DFT results

r2SCAN+rVV10 gives the cerium gold antimonide CeAuSb (space group P63/mmc) a density of 9.84 g/cm³, an energy above competing phases of 104 meV/atom, a cohesive energy of 4.56 eV/atom and a states at Fermi level of 0.82 per eV per atom.
r²SCAN predicts that the rubidium zirconium oxide Rb2ZrO3 (space group Pnma) has a density of 4.39 g/cm³, an energy above competing phases of -48 meV/atom and a cohesive energy of 5.28 eV/atom.
r²SCAN predicts that AsNa3S4 (space group P-421c) has a density of 2.56 g/cm³ and a cohesive energy of 3.17 eV/atom.
r²SCAN predicts that the strontium tin sulfide SrSnS3 (space group Pnma) has a density of 4.37 g/cm³, an energy above competing phases of 4 meV/atom and a cohesive energy of 4.08 eV/atom.
r2SCAN+rVV10 predicts that Cs2SiSe3 (space group C2/m) has a density of 4.06 g/cm³, an energy above competing phases of -34 meV/atom and a cohesive energy of 3.60 eV/atom.
r²SCAN gives the sodium beryllium fluoride Na2BeF4 (space group Fd-3m) a density of 2.89 g/cm³, an energy above competing phases of 63 meV/atom and a cohesive energy of 4.54 eV/atom. In the lab, Na2BeF4 (orthorhombic, Pnma) shows a density of 2.47 g/cm³ (298 K).
r2SCAN+rVV10 predicts that the thorium phosphide ThP2 (space group P21/m) has a density of 7.23 g/cm³, a cohesive energy of 5.75 eV/atom and a states at Fermi level of 0.095 per eV per atom.
r2SCAN+rVV10 gives the silver titanium sulfide Ag4TiS4 (space group I-42m) a density of 5.52 g/cm³, an energy above competing phases of 16 meV/atom and a cohesive energy of 3.88 eV/atom.
r²SCAN gives the thorium osmium iridium phosphide ThOsIrP2 (space group P4/nmm) a density of 13.42 g/cm³, an energy above competing phases of -39 meV/atom, a cohesive energy of 6.63 eV/atom and a states at Fermi level of 0.50 per eV per atom.
r2SCAN+rVV10 gives hexagonal K3Sb a density of 2.36 g/cm³, an energy above competing phases of -67 meV/atom and a cohesive energy of 1.94 eV/atom. Experimentally, it has a density of 2.35 g/cm³ (Na3As type).
r²SCAN gives anatase-type O2Sn a density of 6.13 g/cm³, an energy above competing phases of 86 meV/atom and a cohesive energy of 4.76 eV/atom. Experimentally, O2Sn (P42/mnm) has a cohesive energy of 1381.1 kJ/mol, or 4.7714 eV per atom (standard enthalpy of atomisation at 298 K). Experimentally, O2Sn (tetragonal, P42/mnm) has a density of 7 g/cm³.
r2SCAN+rVV10 gives the potassium lithium yttrium oxide K2Li3YO4 (space group P-1) a density of 3.20 g/cm³, an energy above competing phases of 48 meV/atom and a cohesive energy of 4.51 eV/atom.
r²SCAN predicts that Hf2InO8Sb (space group Pc) has a density of 8.21 g/cm³ and a cohesive energy of 6.09 eV/atom.
r²SCAN predicts that the scandium hafnium nitride Sc2Hf9N12 (space group R-3m) has a density of 11.45 g/cm³, a cohesive energy of 7.23 eV/atom and a states at Fermi level of 0.214 per eV per atom.
r²SCAN predicts that vacancy-ordered double perovskite Br6Cs2Sn has a density of 4.33 g/cm³, an energy above competing phases of -74 meV/atom and a cohesive energy of 2.85 eV/atom.
r²SCAN predicts that NaGaF4 (space group Cmcm) has a density of 3.61 g/cm³, an energy above competing phases of 14 meV/atom and a cohesive energy of 4.20 eV/atom.